crystal, space group, theory, formation energy [eV/atom], experiment
AgAlGeS₂Se₂, "C2, monoclinic", DFT-LDA, -0.54, -
O₄WZn, "I4₁/a, tetragonal", r2SCAN-L, -1.95, O4WZn (P2/c): formation enthalpy -2.134 eV/atom (298 K)